Computed values

DFT (r2SCAN) run on L21 Au₂InY finished: average atomic basin volume of yttrium from Bader analysis = 14.5 Å³, average atomic basin volume of gold from Bader analysis = 25.1 Å³, average atomic basin volume of indium from Bader analysis = 19.4 Å³